Simulation summary

compound & system & method & remark & out-of-plane IR intensity per cell [km/mol] \\
\hline
α-cristobalite SiO2(101) with 4.9 single silanols per nm² & band of the scissor of OH2 bonded to Mg (one mode per cell) at the reacting site before the step Mg-O-H* + HfCl4 → Mg-O-HfCl3* + HCl (earlier: MgCp2 binds at O-H and loses Cp as CpH, then H2O replaces the grafted group's Cp with OH, releasing CpH), 1.6 nm² cell & DFT-PBEsol & not checked against measurements; other bonds also changed, which the equation doesn't show & 10 \\